DFT results

a free-standing (110) film of 6 cation layers cut from tetragonal (P42/nmc) Hf0.5Zr0.5O2, indexed on a 3.6 × 3.6 × 5.2 Å cell, Hf and Zr in alternate planes, bare by r2SCAN+rVV10 (remark: not checked against measurements; it may have no barrier to the lower form; only metastable) => mean bond length in cation plane 1 from each surface, averaged over both sides 2.077 Å, mean bond length in cation plane 2 from each surface, averaged over both sides 2.146 Å, mean bond length in cation plane 3 from each surface, averaged over both sides 2.149 Å